Computed values

When the (10-14) face of rhombohedral CaSc17B36 [#166] is calculated with DFT-r2SCAN, the E_surf is 2.95 J m⁻².

When orthorhombic Sr2Cu3O5 [#65] is calculated with r2SCAN+U (on a learned potential's structures, which DFT didn't relax again where its forces were small, with any size correction from that potential's own relaxations) (remark: here with no correction for the supercell's size), the E_m (O vacancy, 3D) is 1.67 eV.